Calculated properties

Compound  Case  Functional  Remark  net reaction energy with reactants and products at infinite separation [eV]
a-SiO2 (4.1 OH/nm²)  reaction [C5H13O2Si]* + Ru(tmm)(CO)3 → [C5H13O2Si]Ru(tmm)(CO)2* + CO (Ru(tmm)(CO)3 = tricarbonyl(trimethylenemethane)ruthenium) at a full inhibitor layer of trimethoxy(propyl)silane (bound by Si(nPr)(OMe)3 + H* → SiC5H13O2* + CH4O; 2.8 per nm²), 1.45 nm² supercell  r²SCAN+rVV10  not checked against measurements; one patch of a glass that a learned potential made; the separated products may be too high; the slab has a lower form  1.33